Simulation summary

crystal & symmetry & method & electronic density of states near the Fermi level (within about 0.4 eV) [states/eV per atom] \\
\hline
W3SnSe4Te4 & Pmm2 & r²SCAN & 0.260 \\